DFT results

At the r2SCAN+D3(BJ) level, V_Sn^× in zinc-blende SnC (F-43m, #216) (supercell size: 32 atoms) shows a calculated HOMO-LUMO gap of 0.000 eV.
According to GGA-PBE, Pd4Se4Te3S (P1, #1) has an average volume per atom of 22.5 Å3/atom.
At the PBE+D3 level, Si_Ga (site 1 of 2) in AlGaInP3 (C2, #5) (1 out of 6) shows a calculated widest gap in the density of states around EF of 1.469 eV and a calculated HOMO-LUMO gap of 0.000 eV.
According to GGA-PBEsol, SnPb (11-20) (R-3m, #166) (5.1-Å-thick slab) has a vacuum work function of 4.09 eV.
At the GGA-PBEsol level, the (010) surface of RbCuBr3 (Pbcn) (18.3 Å film) (remark: not the ground state) shows a γ_surf of 0.09 J m⁻².
At the GGA-PBEsol level, Nb_Ta^× in Nb4TaN5 (P-6m2, #187) (supercell size: 40 atoms) shows a mean outward relaxation of the nearest neighbours around the defect of 0.011 Å and a displacement d_max of the most displaced host atom of 0.012 Å.
According to optB86b-vdW, the (10-11) facet of gray antimony (Sb) (3.6-Å-thick slab) has a valence band maximum below the vacuum level of 5.02 eV.
According to PET-OMat-S (machine-learned potential), V_Al^× in AlTlNi6N2 (P4/mmm, #123) (40 atoms per supercell, pure elements as reference) has an E_form of 1.75 eV.